DFT results

Ag$_{3}$SrBa$_{2}$ [P4/mmm] was studied in DFT (r2SCAN), where its wavelength of the reflectance dip equals 670 nm and its R$_{min}$ at the reflectivity dip equals 29 %.

VPd$_{3}$Se$_{4}$ [P$\bar{4}$3m] was studied in r2SCAN+rVV10, where its wavelength of the reflectance dip equals 530 nm and its R$_{min}$ at the reflectivity dip equals 22 %.